First-principles data

CaP₂N₄ (Cc), neutral Ca vacancy (V(Ca)), 28-atom cell; DFT-LDA (remark: doubtful); total spin moment m_s of the cell 0.399 Bohr magnetons; highest spin magnetic moment among all atomic sites 0.087 Bohr magnetons
ordered In₀.₃₇₅Ga₀.₁₂₅Al₀.₅N (Cm), neutral N vacancy (V(N)) (site 8 of 8), 32-atom cell; r²SCAN (remark: doubtful: the moment doesn't fit the electron count, so bands are partly filled on this k-mesh); total spin moment m_s of the cell 0.562 Bohr magnetons; highest spin magnetic moment among all atomic sites 0.018 Bohr magnetons
PbBiO2F (P21/m), neutral F vacancy, 30-atom cell; r2SCAN+rVV10; total spin moment m_s of the cell 1 Bohr magnetons; highest spin magnetic moment among all atomic sites 0.080 Bohr magnetons
Na2NbVS4 (P-6m2), neutral S-on-Na antisite, 32-atom cell; AM05 (remark: doubtful); total spin moment m_s of the cell 0.031 Bohr magnetons; highest spin magnetic moment among all atomic sites 0.008 Bohr magnetons
scheelite-type YVO₄, H on the O site (H(O)), 6.25% H; GGA-PBEsol; total spin moment m_s of the cell 1 Bohr magnetons; highest spin magnetic moment among all atomic sites 0.620 Bohr magnetons
NbSe₂Cl₂ (P-1), Ti on the Nb site (Ti(Nb)), 1 in 6; r2SCAN+D3(BJ); total spin moment m_s of the cell 1 Bohr magnetons; highest spin magnetic moment among all atomic sites 0.469 Bohr magnetons
β-FeSi₂, Ta on the Fe site (Ta(Fe)) (site 2 of 2), 1 in 16; r²SCAN; total spin moment m_s of the cell 1 Bohr magnetons; highest spin magnetic moment among all atomic sites 0.654 Bohr magnetons
gamma-InSe (R3m), Ni on the In site (Ni(In)) (site 2 of 2), 1 in 14; DSH (remark: doubtful); total spin moment m_s of the cell 1 Bohr magnetons
palmierite-type Sr₃V₂O₈, Sn on the vanadium site (Sn(V)), 25% Sn; PBEsol+U+SOC; total spin moment m_s of the cell 1.001 Bohr magnetons; maximum absolute site-resolved orbital moment m_orb 0.005 Bohr magnetons
hexagonal ZnTiO₃, Re on the Ti site (Re(Ti)), 1 in 8; r²SCAN; total spin moment m_s of the cell 3 Bohr magnetons
ZnGaAlS₄ (I-4), Tl on the Zn site (Tl(Zn)), 1 in 5; GGA-PBEsol; total spin moment m_s of the cell 1 Bohr magnetons; highest spin magnetic moment among all atomic sites 0.201 Bohr magnetons
RbSrSb (P4/nmm), Si substituting for Sb, 1 in 8; GGA-PBEsol; total spin moment m_s of the cell 0.999 Bohr magnetons; highest spin magnetic moment among all atomic sites 0.179 Bohr magnetons